DFT results

crystal  system  theory  remark  result
solid In(C13H30N3S)(Me)2 (C13H30N3S has SMILES CC(C)(C)N=S(C)(=NC(C)(C)C)[N-]C(C)(C)C)  P21/c molecular crystal, 8 f.u. per primitive unit cell, hypothetical packing using the Al analogue as template, disorder reduced to one ordered configuration  PBE0-D4//rev-vdW-DF2  the same calculation in rev-vdW-DF2 missed its lab check on differences between like compounds; the real compound may be bridged, and far less volatile  E_sub (no ZPE or thermal corrections) 96.6 kJ mol⁻¹; ΔH_sub(298 K) estimated as ΔE_static − 2RT 91.6 kJ mol⁻¹; D4 dispersion correction to the static sublimation energy 107.0 kJ mol⁻¹
solid Ca(C11H21N2)2 (C11H21N2 has SMILES CC(=CC(C)=NC(C)C)[N-]C(C)C)  molecular solid crystallizing in C2/c, primitive cell containing 6 formula units  r²SCAN-D4//rev-vdW-DF2  the same calculation in rev-vdW-DF2 missed its lab check on differences between like compounds  E_sub (no ZPE or thermal corrections) 133.6 kJ mol⁻¹; ΔH_sub(298 K) estimated as ΔE_static − 2RT 128.6 kJ mol⁻¹; D4 dispersion correction to the static sublimation energy 93.7 kJ mol⁻¹
solid Ce(C13H28N3)3 (C13H28N3 has SMILES CC(C)N=C([N-]C(C)C)N(C(C)C)C(C)C)  molecular solid crystallizing in P21/c, primitive cell containing 4 formula units  r²SCAN+rVV10//rev-vdW-DF2  the same calculation in rev-vdW-DF2 missed its lab check on differences between like compounds  E_sub (no ZPE or thermal corrections) 191.4 kJ mol⁻¹; ΔH_sub(298 K) estimated as ΔE_static − 2RT 186.4 kJ mol⁻¹
solid Fe(C8H9O2)2 (C8H9O2 has SMILES CCOC([O-])=C1C=CC=C1)  molecular solid crystallizing in P21/c, primitive cell containing 4 formula units  PBE0-D4//rev-vdW-DF2  the same calculation in rev-vdW-DF2 missed its lab check on differences between like compounds  E_sub (no ZPE or thermal corrections) 108.0 kJ mol⁻¹; ΔH_sub(298 K) estimated as ΔE_static − 2RT 103.0 kJ mol⁻¹; D4 dispersion correction to the static sublimation energy 115.6 kJ mol⁻¹
solid Ti(C15H21N3Si)(NMe2)2 (C15H21N3Si has SMILES Cc1c(C)c(C)[c-]([Si](C)(C)[N-]c2ncccn2)c1C)  molecular solid crystallizing in P21/c, primitive cell containing 8 formula units  r²SCAN-D4//rev-vdW-DF2  the same calculation in rev-vdW-DF2 missed its lab check on differences between like compounds  E_sub (no ZPE or thermal corrections) 123.0 kJ mol⁻¹; ΔH_sub(298 K) estimated as ΔE_static − 2RT 118.0 kJ mol⁻¹; D4 dispersion correction to the static sublimation energy 87.3 kJ mol⁻¹